First-principles data

amorphous-phase InGaZnO₄, O atom (neighbours Ga at 1.86 Å (which has 4 O), Zn at 1.99 Å (4 O), In at 2.14 Å (6 O); 2.71 Å from the defect) at an O vacancy (charge 0; the missing O was bonded to 3 In and 1 Zn; nearest metals In at 1.5 Å, In at 2.0 Å, In at 2.4 Å, Zn at 2.5 Å and Zn at 3.1 Å); LAK ΔSCF on r2SCAN geometries (remark: not checked against measurements; a learned potential made the glass); O 1s core-level binding energy shift relative to the O average in the defect-free film: 0.10 eV